- interstitial O near the interface of orthorhombic HfO2(100) on amorphous SiO2, 4.8 Å into the amorphous SiO2 from interface 1, bonded to 2 Si at charge 0, bonded to 2 Si at charge -2: HSE06 (remark: one site in one model; shallow levels aren't counted; the defect moves or rebonds away from this site; its depth differs with its charge) stable charge with the Fermi level at the VBM of orthorhombic HfO2 0.00 e, stable charge with the Fermi level at the CBM of orthorhombic HfO2 -2 e